Calculated properties

r2SCAN meta-GGA predicts that a-In-W-O (In:W = 5:1) containing an H_i defect (charge -1, as a hydroxyl whose O is bonded to In at 2.26 Å, In at 2.28 Å, In at 2.39 Å, with the next O 2.0 Å from H) (remark: a learned potential made the glass; this method's wavenumbers just missed their lab check) has an O-H stretching mode frequency (harmonic) of 3420 cm⁻¹, an O–H bond distance of 0.983 Å and a Bader charge of H of 0.59 e.
r2SCAN meta-GGA gives interstitial H in amorphous In-Ga-Zn oxide (In:Ga:Zn = 2:1:1) (charge +1, as a hydroxyl whose O is bonded to Zn at 2.00 Å, In at 2.26 Å, In at 2.40 Å, with the next O 2.06 Å from H) (remark: a learned potential made the glass; this method's wavenumbers just missed their lab check) an O-H stretching mode frequency (harmonic) of 3415 cm⁻¹, an O–H bond distance of 0.983 Å and a Bader charge of H of 0.61 e.
r2SCAN meta-GGA gives amorphous indium silicon zinc oxide (In:Si:Zn = 3:1:2 in atomic ratio) with interstitial hydrogen (charge +1, as a hydroxyl whose O is bonded to Si at 1.69 Å, In at 2.54 Å, In at 2.61 Å, with the next O 1.77 Å from H) (remark: a learned potential made the glass; this method's wavenumbers just missed their lab check) an O-H stretching mode frequency (harmonic) of 3180 cm⁻¹, an O–H bond distance of 0.993 Å and a Bader charge of H of 0.64 e.
r2SCAN meta-GGA gives interstitial H in amorphous In-Ga-Sn oxide (In:Ga:Sn = 4:1:1) (charge -1, as a hydroxyl whose O is bonded to In at 2.17 Å, In at 2.21 Å, In at 2.51 Å, with the next O 1.81 Å from H) (remark: a learned potential made the glass; this method's wavenumbers just missed their lab check) an O-H stretching mode frequency (harmonic) of 3535 cm⁻¹, an O–H bond distance of 0.974 Å and a Bader charge of H of 0.59 e.
r2SCAN meta-GGA predicts that a-Sn-Zn-O (Sn:Zn = 1:1) containing an H_i defect (charge +1, as a hydroxyl whose O is bonded to Sn at 2.02 Å, Sn at 2.10 Å, with the next O 1.55 Å from H) (remark: a learned potential made the glass; this method's wavenumbers just missed their lab check) has an O-H stretching mode frequency (harmonic) of 2765 cm⁻¹, an O–H bond distance of 1.013 Å and a Bader charge of H of 0.65 e.
r2SCAN meta-GGA predicts that interstitial H in amorphous In-Sn oxide (In:Sn = 5:1) (charge +1, as a hydroxyl whose O is bonded to In at 2.20 Å, In at 2.21 Å, In at 2.31 Å, with the next O 2.47 Å from H) (remark: a learned potential made the glass; this method's wavenumbers just missed their lab check) has an O-H stretching mode frequency (harmonic) of 3671 cm⁻¹, an O–H bond distance of 0.971 Å and a Bader charge of H of 0.59 e.
r2SCAN meta-GGA gives interstitial H in amorphous In-Al-Zn oxide (In:Al:Zn = 3:1:2) (charge -1, as a hydroxyl whose O is bonded to In at 2.17 Å, In at 2.19 Å, with the next O 1.75 Å from H) (remark: a learned potential made the glass; this method's wavenumbers just missed their lab check) an O-H stretching mode frequency (harmonic) of 3257 cm⁻¹, an O–H bond distance of 0.987 Å and a Bader charge of H of 0.59 e.
r2SCAN meta-GGA gives a-In-Ti-O (In:Ti = 5:1) containing an H_i defect (charge +1, as a hydroxyl whose O is bonded to Ti at 1.93 Å, In at 2.19 Å, with the next O 1.72 Å from H) (remark: a learned potential made the glass; this method's wavenumbers just missed their lab check) an O-H stretching mode frequency (harmonic) of 3296 cm⁻¹, an O–H bond distance of 0.984 Å and a Bader charge of H of 0.64 e.
r2SCAN meta-GGA predicts that a-In-Sb-O (In:Sb = 5:1) containing an H_i defect (charge -1, as a hydroxyl whose O is bonded to In at 2.16 Å, In at 2.20 Å, Sb at 2.45 Å, with the next O 1.61 Å from H) (remark: a learned potential made the glass; this method's wavenumbers just missed their lab check) has an O-H stretching mode frequency (harmonic) of 3029 cm⁻¹, an O–H bond distance of 0.998 Å and a Bader charge of H of 0.61 e.
r2SCAN meta-GGA predicts that a-In-Sc-O (In:Sc = 5:1) containing an H_i defect (charge -1, as a hydroxyl whose O is bonded to In at 2.14 Å, Sc at 2.21 Å, In at 2.22 Å, with the next O 1.73 Å from H) (remark: a learned potential made the glass; this method's wavenumbers just missed their lab check) has an O-H stretching mode frequency (harmonic) of 3037 cm⁻¹, an O–H bond distance of 0.998 Å and a Bader charge of H of 0.59 e.
r2SCAN meta-GGA gives amorphous indium tin zinc oxide (In:Sn:Zn = 1:1:1 in atomic ratio) with interstitial hydrogen (charge +1, as a hydroxyl whose O is bonded to Sn at 2.15 Å, In at 2.19 Å, In at 2.46 Å, with the next O 1.49 Å from H) (remark: a learned potential made the glass; this method's wavenumbers just missed their lab check) an O-H stretching mode frequency (harmonic) of 2390 cm⁻¹, an O–H bond distance of 1.035 Å and a Bader charge of H of 0.62 e.
r2SCAN meta-GGA predicts that amorphous indium tin zinc oxide (In:Sn:Zn = 3:1:2 in atomic ratio) with interstitial hydrogen (charge +1, as a hydroxyl whose O is bonded to Sn at 2.16 Å, In at 2.24 Å, In at 2.48 Å, with the next O 2.03 Å from H) (remark: a learned potential made the glass; this method's wavenumbers just missed their lab check) has an O-H stretching mode frequency (harmonic) of 3531 cm⁻¹, an O–H bond distance of 0.977 Å and a Bader charge of H of 0.61 e.